Calculated properties

Compound & System & Method & Remark & Result \\
\hline
amorphous SiO$_{2}$ with 4.1 OH per 100 Å² of surface & reaction [C2H3O2]* + HfCpCl3 → Cl* + [C2H3O2]Hf(C5H5)Cl2 (HfCpCl3 = trichloro(cyclopentadienyl)hafnium) at a full inhibitor layer of acetic acid (bound by AcOH + OH* → C2H3O2* + H2O; 3.4 per nm²), less one molecule per cell,, 1.45 nm² cell & optB88-vdW//r2SCAN+rVV10 & not checked against measurements; one patch of a glass that a learned potential made; the slab has a lower form & reaction energy (from the separated reactants to the adsorbed products) -0.80 eV; reaction energy (from the separated reactants to the separated products) 0.36 eV \\
bare Ru(0001) & reaction MoO2Cl2 → MoOCl2* + O* at a full inhibitor layer of 3-hexyne (bound by hexyne → C6H9* + ½ H2; 3.2 per nm²), less one molecule per cell,, 1.57 nm² cell & rev-vdW-DF2//r2SCAN+rVV10 & not checked against measurements & reaction energy (from the separated reactants to the adsorbed products) -1.01 eV \\
wurtzite CoO(0001) with 5.7 bridging OH per nm² (a model of native cobalt oxide) & reaction Ru(EtCp)2 → C14H17Ru* + H* (by C-H scission, and then H2O leaves to the gas, taking the surface's OH with it; Ru(EtCp)2 = bis(ethylcyclopentadienyl)ruthenium), 1.40 nm² cell & r2SCAN+rVV10 & not checked against measurements; other bonds change too & reaction energy (from the separated reactants to the adsorbed products) -0.74 eV; reaction energy (from the separated reactants to the separated products) 0.65 eV; desorption energy of the gaseous product 1.40 eV \\
amorphous HfO$_{2}$ with 6.7 OH per 100 Å² of surface & reaction GeH4 → GeH3* + H*, 1.19 nm² cell & rev-vdW-DF2//r2SCAN+rVV10 & not checked against measurements; one patch of a glass that a learned potential made; the product is barely a minimum & reaction energy (from the separated reactants to the adsorbed products) 1.12 eV \\
the reaction CoH(PF3)2* → CoH(PF3)* + PF3* on Al/Co-terminated CoAl(110) & - & optB88-vdW//rev-vdW-DF2 & this method puts whole depositions too far uphill; a ligand is bound by another atom than usual; the program warned about an electronic state & reaction energy (each species adsorbed separately) -0.48 eV \\
H-transfer step from adsorbed CH$_{3}$CH$_{2}$CHC to the Rh(111) surface, CH$_{3}$CH$_{2}$CHC* → CH$_{3}$CHCHC* + H* & - & rev-vdW-DF2 & not checked against measurements & reaction energy (each species adsorbed separately) 0.02 eV \\
bare anatase TiO2(001) & etch step HF(g) → F (on 1 Ti) + H (on 1 O) (HF splitting its H-F bond, starting over Ti and O), 1.28 nm² cell & HSE06-D3(BJ)//r2SCAN+rVV10 & not checked against measurements & reaction energy (from the separated reactants to the product) -2.69 eV \\
Ir(C$_{2}$H$_{5}$)F$_{5}$(a) → IrF$_{5}$(a) + C$_{2}$H$_{5}$(a), IrAl(110), Al/Ir termination & - & RPBE//rev-vdW-DF2 & this method puts whole depositions too far uphill & reaction energy (each species adsorbed separately) -0.76 eV \\
W(110) (clean surface) & reaction HBpin → C6H12BO2* + H* (by C-H scission; HBpin = pinacolborane), 1.13 nm² cell & r2SCAN+rVV10 & not checked against measurements & reaction energy (from the separated reactants to the adsorbed products) -2.73 eV \\
splitting of chemisorbed MoOCl into adsorbed MoO and a chlorine adatom on Si-terminated Mo$_{3}$Si(110) & - & RPBE//rev-vdW-DF2 & this method puts whole depositions too far uphill & reaction energy (each species adsorbed separately) 0.63 eV \\
SiH$_{3}$SiH$_{2}$SiH$_{2}$(a) → SiH$_{2}$SiH$_{2}$(a) + SiH$_{3}$(a), NiSi(111), Ni/Si termination & - & optB88-vdW//rev-vdW-DF2 & not checked against measurements & reaction energy (each species adsorbed separately) -1.07 eV \\
SiF$_{3}$I* dissociation to SiF$_{2}$I* + F* on the CoSi(100) surface exposing both Co and Si & - & rev-vdW-DF2 & not checked against measurements & reaction energy (each species adsorbed separately) -0.95 eV \\